Computed values

1. clean (111) surface of copper, surface Cu atom (bonded to 9 Cu, and to I of the adsorbate; level with the adsorbate-free surface's top heavy atom; one of 9 alike) beside reacted SbI3 (split into Sb (on Cu) and 3 × I (on Cu)), surface concentration Γ = 1.14 nm⁻²: r2SCAN+rVV10 (remark: other products may be lower) smallest bonded Cu–Cu distance 2.47 Å, upper end of the Cu–Cu bond-length range 2.54 Å, r(Cu_surf–I_ads) 2.66 Å